Computed values

- tetragonal Ba2Nb5O9(001) grown on cubic rubidium oxide (111): r²SCAN+rVV10 smallest cross-interface atomic separation 1.87 Å, dipole potential step across the interface 2.47 eV
- cubic lithium selenide (111) contacted by hexagonal magnesium(0001): r²SCAN+rVV10 with HSE06 band edges (remark: this method failed a lab check: a barrier's change between two metals on one substrate) n-SBH 1.75 eV, p-SBH 1.93 eV
- ordered Mg0.5Hg0.5SnP2 (I-4): G0W0 from r²SCAN (with r²SCAN's spin-orbit coupling added) computed direct QP gap (G₀W₀+SOC) 1.30 eV, computed Eg,dir − Eg (G0W0+SOC) 0.00 eV
- Fm-3m GeTe(100) on Fm-3m CaSe(100): r²SCAN+rVV10 with HSE06 band edges valence band step from CaSe to GeTe 1.57 eV, conduction band step from CaSe to GeTe -0.995 eV